Relaxed structures from a DFT study of an adlayer of CH on Al/Cu-terminated η2-CuAl(001) (axes b < c < a)

They can include metastable forms and reference structures, such as a clean host or a free molecule. Learned potentials proposed many of the starting structures, and made any amorphous part.

A slab (Al60CCu55H), relaxed in rev-vdW-DF2 with the first 80 atoms held:
117
Lattice="11.861 0 0 -5.7262 10.3872 0 0 0 27.5" pbc="T T F"
Al 3.222 1.439 6
Cu 5.719 1.651 6.026
Al -0.295 3.516 6
Cu 2.202 3.728 6.026
Al 8.048 5.594 6
Cu -1.315 5.806 6.026
Al 4.531 7.671 6
Cu 7.028 7.883 6.026
Al 1.013 9.749 6
Cu 3.511 9.961 6.026
Al 8.217 1.863 6.053
Al 4.699 3.94 6.053
Al 1.182 6.018 6.053
Al -2.335 8.095 6.053
Al 6.008 10.173 6.053
Cu 1.074 1.818 7.314
Cu 9.417 3.895 7.314
Cu 5.9 5.973 7.314
Cu 2.382 8.05 7.314
Cu -1.135 10.128 7.314
Cu 10.333 1.429 7.399
Cu 6.815 3.507 7.399
Cu 3.298 5.584 7.399
Cu -0.219 7.662 7.399
Cu -3.737 9.739 7.399
Al 5.745 1.694 8.638
Al 2.228 3.772 8.638
Al -1.29 5.849 8.638
Al 7.054 7.926 8.638
Al 3.536 10.004 8.638
Al 2.954 0.985 8.86
Al -0.563 3.063 8.86
Al 7.78 5.14 8.86
Al 4.263 7.217 8.86
Al 0.745 9.295 8.86
Al 0.163 0.276 9.083
Al 8.507 2.353 9.083
Al 4.989 4.431 9.083
Al 1.472 6.508 9.083
Al -2.046 8.586 9.083
Cu 7.436 0.541 10.321
Cu 3.919 2.618 10.321
Cu 0.401 4.696 10.321
Cu -3.116 6.773 10.321
Cu 5.227 8.851 10.321
Cu 4.834 0.152 10.406
Cu 1.317 2.229 10.406
Cu -2.201 4.307 10.406
Cu 6.143 6.384 10.406
Cu 2.625 8.462 10.406
Al 9.552 0.107 11.668
Cu 0.189 0.319 11.694
Al 2.686 0.531 11.72
Al 6.035 2.185 11.668
Cu 8.532 2.397 11.694
Al -0.832 2.608 11.72
Al 2.517 4.262 11.668
Cu 5.015 4.474 11.694
Al 7.512 4.686 11.72
Al -1 6.34 11.668
Cu 1.497 6.551 11.694
Al 3.995 6.763 11.72
Al -4.518 8.417 11.668
Cu -2.02 8.629 11.694
Al 0.477 8.841 11.72
Cu 7.404 0.486 12.982
Cu 3.886 2.564 12.982
Cu 0.369 4.641 12.982
Cu -3.148 6.718 12.982
Cu 5.195 8.796 12.982
Cu 4.802 0.097 13.067
Cu 1.284 2.175 13.067
Cu -2.233 4.252 13.067
Cu 6.111 6.33 13.067
Cu 2.593 8.407 13.067
Al 0.214 0.362 14.305
Al 8.557 2.44 14.305
Al 5.04 4.517 14.305
Al 1.523 6.595 14.305
Al -1.995 8.672 14.305
Al 2.253 3.861 14.515
Al -1.247 5.903 14.525
Al 7.08 7.99 14.525
Al 3.602 10.069 14.515
Al 5.768 1.732 14.556
Al 2.984 1.051 14.797
Al -0.534 3.105 14.751
Al 7.812 5.195 14.762
Al 4.286 7.263 14.75
Al 0.788 9.353 14.797
Cu -0.308 7.517 16.036
Cu -3.819 9.591 16.036
Cu 7.699 0.964 16.118
Cu 10.266 1.281 16.083
Cu 4.163 3.052 16.119
Cu 6.743 3.383 16.082
Cu 3.202 5.453 16.083
Cu 0.665 5.124 16.19
Cu -2.886 7.163 16.161
Cu 5.476 9.288 16.19
Al 0.634 0.963 17.146
Al 8.946 3.054 17.134
Al 5.391 5.153 17.135
Al 1.847 7.252 17.146
Cu 3.134 1.077 17.344
Cu -0.439 3.193 17.26
Al 2.041 3.352 17.323
Cu 7.866 5.284 17.284
Al -1.505 5.454 17.317
Cu 4.318 7.388 17.26
Al 6.813 7.547 17.318
Al -1.779 9.035 17.302
Cu 0.741 9.495 17.343
Al 3.26 9.637 17.323
Al 5.661 1.551 17.382
C 4.793 0.079 18.312
H 4.782 0.059 19.41

A slab (Al60CCu55H), relaxed in rev-vdW-DF2 with the first 80 atoms held:
117
Lattice="11.861 0 0 -5.7262 10.3872 0 0 0 27.5" pbc="T T F"
Al 3.222 1.439 6
Cu 5.719 1.651 6.026
Al -0.295 3.516 6
Cu 2.202 3.728 6.026
Al 8.048 5.594 6
Cu -1.315 5.806 6.026
Al 4.531 7.671 6
Cu 7.028 7.883 6.026
Al 1.013 9.749 6
Cu 3.511 9.961 6.026
Al 8.217 1.863 6.053
Al 4.699 3.94 6.053
Al 1.182 6.018 6.053
Al -2.335 8.095 6.053
Al 6.008 10.173 6.053
Cu 1.074 1.818 7.314
Cu 9.417 3.895 7.314
Cu 5.9 5.973 7.314
Cu 2.382 8.05 7.314
Cu -1.135 10.128 7.314
Cu 10.333 1.429 7.399
Cu 6.815 3.507 7.399
Cu 3.298 5.584 7.399
Cu -0.219 7.662 7.399
Cu -3.737 9.739 7.399
Al 5.745 1.694 8.638
Al 2.228 3.772 8.638
Al -1.29 5.849 8.638
Al 7.054 7.926 8.638
Al 3.536 10.004 8.638
Al 2.954 0.985 8.86
Al -0.563 3.063 8.86
Al 7.78 5.14 8.86
Al 4.263 7.217 8.86
Al 0.745 9.295 8.86
Al 0.163 0.276 9.083
Al 8.507 2.353 9.083
Al 4.989 4.431 9.083
Al 1.472 6.508 9.083
Al -2.046 8.586 9.083
Cu 7.436 0.541 10.321
Cu 3.919 2.618 10.321
Cu 0.401 4.696 10.321
Cu -3.116 6.773 10.321
Cu 5.227 8.851 10.321
Cu 4.834 0.152 10.406
Cu 1.317 2.229 10.406
Cu -2.201 4.307 10.406
Cu 6.143 6.384 10.406
Cu 2.625 8.462 10.406
Al 9.552 0.107 11.668
Cu 0.189 0.319 11.694
Al 2.686 0.531 11.72
Al 6.035 2.185 11.668
Cu 8.532 2.397 11.694
Al -0.832 2.608 11.72
Al 2.517 4.262 11.668
Cu 5.015 4.474 11.694
Al 7.512 4.686 11.72
Al -1 6.34 11.668
Cu 1.497 6.551 11.694
Al 3.995 6.763 11.72
Al -4.518 8.417 11.668
Cu -2.02 8.629 11.694
Al 0.477 8.841 11.72
Cu 7.404 0.486 12.982
Cu 3.886 2.564 12.982
Cu 0.369 4.641 12.982
Cu -3.148 6.718 12.982
Cu 5.195 8.796 12.982
Cu 4.802 0.097 13.067
Cu 1.284 2.175 13.067
Cu -2.233 4.252 13.067
Cu 6.111 6.33 13.067
Cu 2.593 8.407 13.067
Al 0.214 0.362 14.305
Al 8.557 2.44 14.305
Al 5.04 4.517 14.305
Al 1.523 6.595 14.305
Al -1.995 8.672 14.305
Al 5.758 1.783 14.519
Al 2.285 3.841 14.526
Al -1.257 5.933 14.526
Al 7.125 7.981 14.519
Al 3.503 9.948 14.614
Al -0.507 3.158 14.732
Al 4.32 7.208 14.739
Al 0.709 9.34 14.739
Al 2.964 1.028 14.77
Al 7.813 5.17 14.77
Cu 10.269 1.322 15.797
Cu 7.643 0.924 16.012
Cu 5.463 9.217 16.011
Cu 6.745 3.326 16.131
Cu 3.205 5.452 16.092
Cu -0.291 7.516 16.092
Cu -3.862 9.591 16.132
Cu 4.155 3.041 16.205
Cu 0.646 5.111 16.185
Cu -2.86 7.185 16.205
Al 5.401 5.16 17.121
Al -1.607 9.298 17.121
Cu -0.5 3.17 17.238
Al 1.906 7.244 17.156
Cu 2.968 1.103 17.294
Al 5.514 1.29 17.301
Al 1.947 3.313 17.28
Cu 7.876 5.21 17.294
Al -1.556 5.381 17.28
Cu 4.329 7.462 17.267
Al 6.811 7.529 17.301
Cu 0.927 9.471 17.267
Al 0.373 0.831 17.361
Al 8.892 2.807 17.357
Al 3.524 9.983 17.544
C 10.274 1.327 18.105
H 10.406 1.562 19.18

A slab (Al60C5Cu55H5), relaxed in rev-vdW-DF2 with the first 80 atoms held:
125
Lattice="11.861 0 0 -5.7262 10.3872 0 0 0 27.5" pbc="T T F"
Al 3.222 1.439 6
Cu 5.719 1.651 6.026
Al -0.295 3.516 6
Cu 2.202 3.728 6.026
Al 8.048 5.594 6
Cu -1.315 5.806 6.026
Al 4.531 7.671 6
Cu 7.028 7.883 6.026
Al 1.013 9.749 6
Cu 3.511 9.961 6.026
Al 8.217 1.863 6.053
Al 4.699 3.94 6.053
Al 1.182 6.018 6.053
Al -2.335 8.095 6.053
Al 6.008 10.173 6.053
Cu 1.074 1.818 7.314
Cu 9.417 3.895 7.314
Cu 5.9 5.973 7.314
Cu 2.382 8.05 7.314
Cu -1.135 10.128 7.314
Cu 10.333 1.429 7.399
Cu 6.815 3.507 7.399
Cu 3.298 5.584 7.399
Cu -0.219 7.662 7.399
Cu -3.737 9.739 7.399
Al 5.745 1.694 8.638
Al 2.228 3.772 8.638
Al -1.29 5.849 8.638
Al 7.054 7.926 8.638
Al 3.536 10.004 8.638
Al 2.954 0.985 8.86
Al -0.563 3.063 8.86
Al 7.78 5.14 8.86
Al 4.263 7.217 8.86
Al 0.745 9.295 8.86
Al 0.163 0.276 9.083
Al 8.507 2.353 9.083
Al 4.989 4.431 9.083
Al 1.472 6.508 9.083
Al -2.046 8.586 9.083
Cu 7.436 0.541 10.321
Cu 3.919 2.618 10.321
Cu 0.401 4.696 10.321
Cu -3.116 6.773 10.321
Cu 5.227 8.851 10.321
Cu 4.834 0.152 10.406
Cu 1.317 2.229 10.406
Cu -2.201 4.307 10.406
Cu 6.143 6.384 10.406
Cu 2.625 8.462 10.406
Al 9.552 0.107 11.668
Cu 0.189 0.319 11.694
Al 2.686 0.531 11.72
Al 6.035 2.185 11.668
Cu 8.532 2.397 11.694
Al -0.832 2.608 11.72
Al 2.517 4.262 11.668
Cu 5.015 4.474 11.694
Al 7.512 4.686 11.72
Al -1 6.34 11.668
Cu 1.497 6.551 11.694
Al 3.995 6.763 11.72
Al -4.518 8.417 11.668
Cu -2.02 8.629 11.694
Al 0.477 8.841 11.72
Cu 7.404 0.486 12.982
Cu 3.886 2.564 12.982
Cu 0.369 4.641 12.982
Cu -3.148 6.718 12.982
Cu 5.195 8.796 12.982
Cu 4.802 0.097 13.067
Cu 1.284 2.175 13.067
Cu -2.233 4.252 13.067
Cu 6.111 6.33 13.067
Cu 2.593 8.407 13.067
Al 0.214 0.362 14.305
Al 8.557 2.44 14.305
Al 5.04 4.517 14.305
Al 1.523 6.595 14.305
Al -1.995 8.672 14.305
Al 5.772 1.74 14.511
Al 2.255 3.817 14.511
Al -1.263 5.895 14.511
Al 7.081 7.972 14.511
Al 3.563 10.05 14.511
Al 2.987 1.04 14.852
Al -0.531 3.118 14.852
Al 7.813 5.195 14.852
Al 4.295 7.273 14.852
Al 0.778 9.35 14.852
Cu 10.242 1.276 16.045
Cu 6.725 3.354 16.044
Cu 3.208 5.431 16.045
Cu -0.31 7.508 16.045
Cu -3.827 9.586 16.045
Cu 7.661 0.921 16.079
Cu 4.144 2.999 16.079
Cu 0.626 5.076 16.079
Cu -2.892 7.153 16.079
Cu 5.452 9.231 16.079
Al 0.453 0.766 17.29
Al 8.796 2.844 17.29
Al 5.279 4.921 17.29
Al 1.762 6.999 17.29
Al -1.756 9.075 17.29
Al 5.628 1.497 17.374
Al 2.112 3.575 17.374
Al -1.406 5.652 17.374
Al 6.938 7.73 17.374
Al 3.42 9.807 17.374
Cu 3.022 1.101 17.481
Cu -0.495 3.178 17.482
Cu 7.849 5.255 17.481
Cu 4.331 7.333 17.482
Cu 0.814 9.41 17.481
C 4.787 0.071 18.381
C 1.27 2.149 18.381
C -2.248 4.226 18.381
C 6.096 6.304 18.381
C 2.578 8.381 18.381
H 4.783 0.063 19.479
H 1.265 2.141 19.48
H -2.252 4.219 19.48
H 6.091 6.297 19.479
H 2.574 8.374 19.48

A slab (Al60C5Cu55H5), relaxed in rev-vdW-DF2 with the first 80 atoms held:
125
Lattice="11.861 0 0 -5.7262 10.3872 0 0 0 27.5" pbc="T T F"
Al 3.222 1.439 6
Cu 5.719 1.651 6.026
Al -0.295 3.516 6
Cu 2.202 3.728 6.026
Al 8.048 5.594 6
Cu -1.315 5.806 6.026
Al 4.531 7.671 6
Cu 7.028 7.883 6.026
Al 1.013 9.749 6
Cu 3.511 9.961 6.026
Al 8.217 1.863 6.053
Al 4.699 3.94 6.053
Al 1.182 6.018 6.053
Al -2.335 8.095 6.053
Al 6.008 10.173 6.053
Cu 1.074 1.818 7.314
Cu 9.417 3.895 7.314
Cu 5.9 5.973 7.314
Cu 2.382 8.05 7.314
Cu -1.135 10.128 7.314
Cu 10.333 1.429 7.399
Cu 6.815 3.507 7.399
Cu 3.298 5.584 7.399
Cu -0.219 7.662 7.399
Cu -3.737 9.739 7.399
Al 5.745 1.694 8.638
Al 2.228 3.772 8.638
Al -1.29 5.849 8.638
Al 7.054 7.926 8.638
Al 3.536 10.004 8.638
Al 2.954 0.985 8.86
Al -0.563 3.063 8.86
Al 7.78 5.14 8.86
Al 4.263 7.217 8.86
Al 0.745 9.295 8.86
Al 0.163 0.276 9.083
Al 8.507 2.353 9.083
Al 4.989 4.431 9.083
Al 1.472 6.508 9.083
Al -2.046 8.586 9.083
Cu 7.436 0.541 10.321
Cu 3.919 2.618 10.321
Cu 0.401 4.696 10.321
Cu -3.116 6.773 10.321
Cu 5.227 8.851 10.321
Cu 4.834 0.152 10.406
Cu 1.317 2.229 10.406
Cu -2.201 4.307 10.406
Cu 6.143 6.384 10.406
Cu 2.625 8.462 10.406
Al 9.552 0.107 11.668
Cu 0.189 0.319 11.694
Al 2.686 0.531 11.72
Al 6.035 2.185 11.668
Cu 8.532 2.397 11.694
Al -0.832 2.608 11.72
Al 2.517 4.262 11.668
Cu 5.015 4.474 11.694
Al 7.512 4.686 11.72
Al -1 6.34 11.668
Cu 1.497 6.551 11.694
Al 3.995 6.763 11.72
Al -4.518 8.417 11.668
Cu -2.02 8.629 11.694
Al 0.477 8.841 11.72
Cu 7.404 0.486 12.982
Cu 3.886 2.564 12.982
Cu 0.369 4.641 12.982
Cu -3.148 6.718 12.982
Cu 5.195 8.796 12.982
Cu 4.802 0.097 13.067
Cu 1.284 2.175 13.067
Cu -2.233 4.252 13.067
Cu 6.111 6.33 13.067
Cu 2.593 8.407 13.067
Al 0.214 0.362 14.305
Al 8.557 2.44 14.305
Al 5.04 4.517 14.305
Al 1.523 6.595 14.305
Al -1.995 8.672 14.305
Al 5.781 1.788 14.477
Al 2.274 3.786 14.51
Al -1.282 5.914 14.489
Al 7.107 7.97 14.504
Al 3.503 9.971 14.611
Al 2.988 1.007 14.797
Al -0.523 3.136 14.787
Al 4.306 7.229 14.817
Al 0.721 9.331 14.761
Al 7.795 5.178 14.859
Cu 10.25 1.334 15.918
Cu 7.613 0.871 16
Cu 0.599 5.063 16.016
Cu 3.244 5.394 16.014
Cu 5.432 9.173 15.974
Cu 4.18 2.967 16.117
Cu 6.799 3.281 16.111
Cu -2.912 7.186 16.07
Cu -0.335 7.511 16.058
Cu -3.906 9.623 16.135
Al -1.658 9.293 17.156
Al 5.537 1.259 17.328
Al 2.111 3.604 17.336
Al 5.314 4.882 17.282
Al -1.457 5.646 17.308
Al 1.727 6.832 17.3
Cu 0.906 9.335 17.33
Cu 2.929 1.151 17.361
Cu 4.319 7.314 17.448
Al 6.899 7.718 17.36
Al 0.179 0.696 17.526
Cu -0.45 3.291 17.483
Cu 7.854 5.237 17.498
Al 8.82 2.6 17.555
Al 3.446 9.777 17.556
C 10.065 1.009 18.117
C 1.268 2.139 18.286
C -2.266 4.223 18.335
C 2.517 8.254 18.323
C 6.08 6.287 18.373
H 10.329 1.451 19.097
H 1.316 2.154 19.387
H -2.218 4.276 19.434
H 2.461 8.255 19.422
H 6.065 6.291 19.471

A slab (Al60C7Cu55H7), relaxed in rev-vdW-DF2 with the first 80 atoms held:
129
Lattice="11.861 0 0 -5.7262 10.3872 0 0 0 27.5" pbc="T T F"
Al 3.222 1.439 6
Cu 5.719 1.651 6.026
Al -0.295 3.516 6
Cu 2.202 3.728 6.026
Al 8.048 5.594 6
Cu -1.315 5.806 6.026
Al 4.531 7.671 6
Cu 7.028 7.883 6.026
Al 1.013 9.749 6
Cu 3.511 9.961 6.026
Al 8.217 1.863 6.053
Al 4.699 3.94 6.053
Al 1.182 6.018 6.053
Al -2.335 8.095 6.053
Al 6.008 10.173 6.053
Cu 1.074 1.818 7.314
Cu 9.417 3.895 7.314
Cu 5.9 5.973 7.314
Cu 2.382 8.05 7.314
Cu -1.135 10.128 7.314
Cu 10.333 1.429 7.399
Cu 6.815 3.507 7.399
Cu 3.298 5.584 7.399
Cu -0.219 7.662 7.399
Cu -3.737 9.739 7.399
Al 5.745 1.694 8.638
Al 2.228 3.772 8.638
Al -1.29 5.849 8.638
Al 7.054 7.926 8.638
Al 3.536 10.004 8.638
Al 2.954 0.985 8.86
Al -0.563 3.063 8.86
Al 7.78 5.14 8.86
Al 4.263 7.217 8.86
Al 0.745 9.295 8.86
Al 0.163 0.276 9.083
Al 8.507 2.353 9.083
Al 4.989 4.431 9.083
Al 1.472 6.508 9.083
Al -2.046 8.586 9.083
Cu 7.436 0.541 10.321
Cu 3.919 2.618 10.321
Cu 0.401 4.696 10.321
Cu -3.116 6.773 10.321
Cu 5.227 8.851 10.321
Cu 4.834 0.152 10.406
Cu 1.317 2.229 10.406
Cu -2.201 4.307 10.406
Cu 6.143 6.384 10.406
Cu 2.625 8.462 10.406
Al 9.552 0.107 11.668
Cu 0.189 0.319 11.694
Al 2.686 0.531 11.72
Al 6.035 2.185 11.668
Cu 8.532 2.397 11.694
Al -0.832 2.608 11.72
Al 2.517 4.262 11.668
Cu 5.015 4.474 11.694
Al 7.512 4.686 11.72
Al -1 6.34 11.668
Cu 1.497 6.551 11.694
Al 3.995 6.763 11.72
Al -4.518 8.417 11.668
Cu -2.02 8.629 11.694
Al 0.477 8.841 11.72
Cu 7.404 0.486 12.982
Cu 3.886 2.564 12.982
Cu 0.369 4.641 12.982
Cu -3.148 6.718 12.982
Cu 5.195 8.796 12.982
Cu 4.802 0.097 13.067
Cu 1.284 2.175 13.067
Cu -2.233 4.252 13.067
Cu 6.111 6.33 13.067
Cu 2.593 8.407 13.067
Al 0.214 0.362 14.305
Al 8.557 2.44 14.305
Al 5.04 4.517 14.305
Al 1.523 6.595 14.305
Al -1.995 8.672 14.305
Al 5.777 1.747 14.487
Al 2.25 3.81 14.482
Al -1.259 5.903 14.486
Al 7.065 7.907 14.582
Al 3.513 10.005 14.582
Al 2.994 1.04 14.791
Al -0.535 3.124 14.791
Al 7.807 5.144 14.834
Al 4.257 7.207 14.766
Al 0.736 9.32 14.834
Cu 5.385 9.118 15.883
Cu 7.648 0.859 15.989
Cu 10.402 1.252 15.994
Cu 4.159 2.956 16.029
Cu 0.581 5.07 16.03
Cu 3.195 5.41 16.012
Cu -2.94 7.113 15.989
Cu -3.925 9.714 15.995
Cu 6.813 3.271 16.108
Cu -0.425 7.546 16.108
Al 5.647 1.405 17.303
Al 2.128 3.603 17.301
Al 5.254 4.821 17.256
Al -1.496 5.623 17.302
Al 1.686 6.929 17.256
Cu 4.313 7.302 17.417
Cu 3.06 1.21 17.524
Al 8.892 2.517 17.52
Cu -0.418 3.263 17.523
Cu 7.823 5.256 17.499
Al 6.878 7.758 17.546
Al -2.089 9.002 17.52
Cu 0.827 9.388 17.499
Al 3.474 9.769 17.546
Al 0.339 0.574 17.836
C 10.193 0.941 18.151
C -4.098 9.381 18.152
C 1.311 2.22 18.346
C 9.555 4.177 18.305
C 6.03 6.206 18.334
C 2.525 8.277 18.334
C -0.954 10.384 18.305
H 10.294 1.455 19.127
H -3.694 9.716 19.127
H 4.811 0.055 19.406
H 1.386 2.346 19.442
H -2.274 4.239 19.406
H 5.992 6.182 19.434
H 2.523 8.231 19.434

A slab (Al60C7Cu55H7), relaxed in rev-vdW-DF2 with the first 80 atoms held:
129
Lattice="11.861 0 0 -5.7262 10.3872 0 0 0 27.5" pbc="T T F"
Al 3.222 1.439 6
Cu 5.719 1.651 6.026
Al -0.295 3.516 6
Cu 2.202 3.728 6.026
Al 8.048 5.594 6
Cu -1.315 5.806 6.026
Al 4.531 7.671 6
Cu 7.028 7.883 6.026
Al 1.013 9.749 6
Cu 3.511 9.961 6.026
Al 8.217 1.863 6.053
Al 4.699 3.94 6.053
Al 1.182 6.018 6.053
Al -2.335 8.095 6.053
Al 6.008 10.173 6.053
Cu 1.074 1.818 7.314
Cu 9.417 3.895 7.314
Cu 5.9 5.973 7.314
Cu 2.382 8.05 7.314
Cu -1.135 10.128 7.314
Cu 10.333 1.429 7.399
Cu 6.815 3.507 7.399
Cu 3.298 5.584 7.399
Cu -0.219 7.662 7.399
Cu -3.737 9.739 7.399
Al 5.745 1.694 8.638
Al 2.228 3.772 8.638
Al -1.29 5.849 8.638
Al 7.054 7.926 8.638
Al 3.536 10.004 8.638
Al 2.954 0.985 8.86
Al -0.563 3.063 8.86
Al 7.78 5.14 8.86
Al 4.263 7.217 8.86
Al 0.745 9.295 8.86
Al 0.163 0.276 9.083
Al 8.507 2.353 9.083
Al 4.989 4.431 9.083
Al 1.472 6.508 9.083
Al -2.046 8.586 9.083
Cu 7.436 0.541 10.321
Cu 3.919 2.618 10.321
Cu 0.401 4.696 10.321
Cu -3.116 6.773 10.321
Cu 5.227 8.851 10.321
Cu 4.834 0.152 10.406
Cu 1.317 2.229 10.406
Cu -2.201 4.307 10.406
Cu 6.143 6.384 10.406
Cu 2.625 8.462 10.406
Al 9.552 0.107 11.668
Cu 0.189 0.319 11.694
Al 2.686 0.531 11.72
Al 6.035 2.185 11.668
Cu 8.532 2.397 11.694
Al -0.832 2.608 11.72
Al 2.517 4.262 11.668
Cu 5.015 4.474 11.694
Al 7.512 4.686 11.72
Al -1 6.34 11.668
Cu 1.497 6.551 11.694
Al 3.995 6.763 11.72
Al -4.518 8.417 11.668
Cu -2.02 8.629 11.694
Al 0.477 8.841 11.72
Cu 7.404 0.486 12.982
Cu 3.886 2.564 12.982
Cu 0.369 4.641 12.982
Cu -3.148 6.718 12.982
Cu 5.195 8.796 12.982
Cu 4.802 0.097 13.067
Cu 1.284 2.175 13.067
Cu -2.233 4.252 13.067
Cu 6.111 6.33 13.067
Cu 2.593 8.407 13.067
Al 0.214 0.362 14.305
Al 8.557 2.44 14.305
Al 5.04 4.517 14.305
Al 1.523 6.595 14.305
Al -1.995 8.672 14.305
Al 5.774 1.744 14.489
Al -1.284 5.909 14.486
Al 7.103 7.96 14.486
Al 2.223 3.738 14.578
Al 3.509 9.984 14.578
Al 2.987 0.972 14.822
Al -0.561 3.118 14.754
Al 4.31 7.246 14.755
Al 0.718 9.318 14.822
Al 7.794 5.164 14.854
Cu 10.242 1.322 15.92
Cu 0.585 5.017 15.944
Cu 3.248 5.453 15.92
Cu 5.421 9.167 15.944
Cu 7.593 0.874 15.955
Cu 4.135 2.917 15.955
Cu -2.906 7.129 16.045
Cu -0.267 7.447 16.092
Cu -3.901 9.594 16.092
Cu 6.714 3.335 16.156
Al -1.774 9.045 17.249
Al -1.418 5.606 17.3
Al 6.903 7.697 17.3
Al 5.617 1.476 17.357
Al 0.139 0.589 17.538
Cu 3.007 1.072 17.483
Al 8.798 2.59 17.534
Cu -0.425 3.226 17.453
Al 2.142 3.506 17.498
Al 5.055 4.801 17.535
Al 1.758 6.638 17.537
Cu 4.339 7.419 17.453
Cu 0.796 9.383 17.482
Al 3.345 9.801 17.498
Cu 7.841 5.244 17.566
C 10.017 0.992 18.094
C 3.067 5.096 18.093
C 4.768 0.04 18.344
C 1.23 2 18.296
C -2.281 4.206 18.311
C 6.093 6.265 18.311
C 2.466 8.275 18.295
H 10.308 1.428 19.068
H 3.308 5.562 19.067
H 4.759 0.023 19.442
H 1.244 2.048 19.399
H -2.215 4.237 19.411
H 6.091 6.338 19.411
H 2.502 8.31 19.399

A slab (Al60C10Cu55H10), relaxed in rev-vdW-DF2 with the first 80 atoms held:
135
Lattice="11.861 0 0 -5.7262 10.3872 0 0 0 27.5" pbc="T T F"
Al 3.222 1.439 6
Cu 5.719 1.651 6.026
Al -0.295 3.516 6
Cu 2.202 3.728 6.026
Al 8.048 5.594 6
Cu -1.315 5.806 6.026
Al 4.531 7.671 6
Cu 7.028 7.883 6.026
Al 1.013 9.749 6
Cu 3.511 9.961 6.026
Al 8.217 1.863 6.053
Al 4.699 3.94 6.053
Al 1.182 6.018 6.053
Al -2.335 8.095 6.053
Al 6.008 10.173 6.053
Cu 1.074 1.818 7.314
Cu 9.417 3.895 7.314
Cu 5.9 5.973 7.314
Cu 2.382 8.05 7.314
Cu -1.135 10.128 7.314
Cu 10.333 1.429 7.399
Cu 6.815 3.507 7.399
Cu 3.298 5.584 7.399
Cu -0.219 7.662 7.399
Cu -3.737 9.739 7.399
Al 5.745 1.694 8.638
Al 2.228 3.772 8.638
Al -1.29 5.849 8.638
Al 7.054 7.926 8.638
Al 3.536 10.004 8.638
Al 2.954 0.985 8.86
Al -0.563 3.063 8.86
Al 7.78 5.14 8.86
Al 4.263 7.217 8.86
Al 0.745 9.295 8.86
Al 0.163 0.276 9.083
Al 8.507 2.353 9.083
Al 4.989 4.431 9.083
Al 1.472 6.508 9.083
Al -2.046 8.586 9.083
Cu 7.436 0.541 10.321
Cu 3.919 2.618 10.321
Cu 0.401 4.696 10.321
Cu -3.116 6.773 10.321
Cu 5.227 8.851 10.321
Cu 4.834 0.152 10.406
Cu 1.317 2.229 10.406
Cu -2.201 4.307 10.406
Cu 6.143 6.384 10.406
Cu 2.625 8.462 10.406
Al 9.552 0.107 11.668
Cu 0.189 0.319 11.694
Al 2.686 0.531 11.72
Al 6.035 2.185 11.668
Cu 8.532 2.397 11.694
Al -0.832 2.608 11.72
Al 2.517 4.262 11.668
Cu 5.015 4.474 11.694
Al 7.512 4.686 11.72
Al -1 6.34 11.668
Cu 1.497 6.551 11.694
Al 3.995 6.763 11.72
Al -4.518 8.417 11.668
Cu -2.02 8.629 11.694
Al 0.477 8.841 11.72
Cu 7.404 0.486 12.982
Cu 3.886 2.564 12.982
Cu 0.369 4.641 12.982
Cu -3.148 6.718 12.982
Cu 5.195 8.796 12.982
Cu 4.802 0.097 13.067
Cu 1.284 2.175 13.067
Cu -2.233 4.252 13.067
Cu 6.111 6.33 13.067
Cu 2.593 8.407 13.067
Al 0.214 0.362 14.305
Al 8.557 2.44 14.305
Al 5.04 4.517 14.305
Al 1.523 6.595 14.305
Al -1.995 8.672 14.305
Al 5.743 1.69 14.545
Al 2.226 3.768 14.545
Al -1.292 5.845 14.545
Al 7.052 7.923 14.545
Al 3.535 10 14.545
Al 2.956 0.988 14.728
Al -0.562 3.065 14.728
Al 7.782 5.143 14.728
Al 4.265 7.22 14.728
Al 0.747 9.298 14.728
Cu 7.6 0.817 15.885
Cu 4.083 2.895 15.885
Cu 0.565 4.971 15.885
Cu -2.952 7.05 15.885
Cu 5.391 9.127 15.885
Cu 10.255 1.298 15.99
Cu 6.737 3.375 15.99
Cu 3.22 5.453 15.991
Cu -0.298 7.531 15.991
Cu -3.814 9.608 15.991
Cu 3.039 1.125 17.466
Al 5.641 1.515 17.492
Cu -0.48 3.202 17.469
Al 2.122 3.591 17.492
Cu 7.864 5.28 17.466
Al -1.394 5.668 17.492
Cu 4.348 7.357 17.469
Al 6.949 7.747 17.491
Cu 0.831 9.435 17.468
Al 3.432 9.825 17.492
Al 0.269 0.455 17.674
Al 8.613 2.533 17.673
Al 5.096 4.612 17.675
Al 1.58 6.689 17.673
Al -1.938 8.764 17.677
C 10.089 1.015 18.129
C 6.571 3.093 18.129
C 3.054 5.168 18.129
C -0.46 7.243 18.129
C -3.979 9.322 18.129
C 1.224 2.068 18.216
C 9.566 4.148 18.217
C 6.051 6.225 18.218
C 2.535 8.302 18.217
C -0.983 10.378 18.217
H 10.348 1.457 19.108
H 6.834 3.536 19.106
H 3.313 5.611 19.107
H -0.2 7.686 19.107
H -3.72 9.768 19.106
H 4.786 0.066 19.323
H 1.268 2.141 19.323
H -2.253 4.221 19.323
H 6.096 6.298 19.324
H 2.577 8.374 19.323
